First-principles data

| crystal | symmetry | case | theory | V_Si hopping barrier E$_{mig}$ for the easiest percolating pathway [eV] |
|---|---|---|---|---|
| orthorhombic Ta$_{3}$TiSi$_{2}$ | No. 42 | ion: Si, by: vacancy, directions: 1 | r2SCAN (on a learned potential's structures, which DFT didn't relax again where its forces were small, with any size correction from that potential's own relaxations) | 1.36 |